Calculated properties

When the magnesium zinc oxide MgZn3O4 (space group I-42m) (+3% biaxial strain in the (100) plane) is calculated with PBE, the lowest zone-center optical phonon frequency (negative if imaginary) is 131.9 cm⁻¹.
When Ge2TeSe (space group Pmc21) (+2.4% biaxial strain in the (001) plane) is calculated with rVV10, the lowest zone-center optical phonon frequency (negative if imaginary) is 17.82 cm⁻¹.
We ran MACE-MPA-0 (machine-learned potential) on SnSi7C8 (space group P3m1) and found that its lowest zone-center optical phonon frequency (negative if imaginary) is 71.12 cm⁻¹.
We ran CHGNet 0.3.0 (machine-learned potential) on a freestanding sheet of ZrHf2S2Se4 (+2.25% uniaxial strain in its plane, at right angles to a shortest lattice vector) and found that its lowest zone-center optical phonon frequency (negative if imaginary) is 49.04 cm⁻¹.
When GeSi2 (space group C2/m) (+3% biaxial strain in the (001) plane, other dimensions held) is calculated with PET-MAD-S 1.6 (machine-learned potential), the lowest zone-center optical phonon frequency (negative if imaginary) is 115.5 cm⁻¹.
When intermetallic YNiPdAl3 (space group P63/mmc) is calculated with PET-OMat-S (machine-learned potential), the lowest zone-center optical phonon frequency (negative if imaginary) is 80.74 cm⁻¹.
When a freestanding sheet of ReSSe is calculated with MACE-MPA-0 (machine-learned potential), the lowest zone-center optical phonon frequency (negative if imaginary) is 148.6 cm⁻¹.
We ran RPBE on wurtzite gallium arsenide (space group P63mc) and found that its lowest zone-center optical phonon frequency (negative if imaginary) is 58.34 cm⁻¹.
When NbCl2Br2 (space group Cm) is calculated with PBE+D3(BJ), the lowest zone-center optical phonon frequency (negative if imaginary) is 40.35 cm⁻¹.
When the sodium scandium zinc arsenide NaScZn4As4 (space group P2/m) is calculated with PBEsol, the lowest zone-center optical phonon frequency (negative if imaginary) is 60.43 cm⁻¹.
When Rb4SeS4 (space group P-43m) is calculated with PBE, the lowest zone-center optical phonon frequency (negative if imaginary) is 31.66 cm⁻¹ and the one-third of the trace of the high-frequency dielectric tensor is 4.122.
When the cadmium tantalum oxide CdTaO3 (space group Pm-3m) is calculated with SevenNet-0 (machine-learned potential), the lowest zone-center optical phonon frequency (negative if imaginary) is -103.0 cm⁻¹.
When the aluminum tantalum niobium oxide Al2TaNbO8 (space group I-4) is calculated with SevenNet-l3i5 (machine-learned potential), the lowest zone-center optical phonon frequency (negative if imaginary) is 152.2 cm⁻¹.
We ran MACE-MPA-0 (machine-learned potential) on Sc2In2AlN5 (space group R3m) and found that its lowest zone-center optical phonon frequency (negative if imaginary) is 84.72 cm⁻¹.
We ran rigid-ion Morse (force field) on the barium zirconium titanium oxide Ba2ZrTiO6 (space group P4mm) (-2% biaxial strain in the (110) plane) (remark: doubtful) and found that its lowest zone-center optical phonon frequency (negative if imaginary) is 107.7 cm⁻¹.
When the barium aluminum silicide BaAlSi (space group P-6m2) is calculated with PET-OMAD-S (machine-learned potential), the lowest zone-center optical phonon frequency (negative if imaginary) is 98.31 cm⁻¹.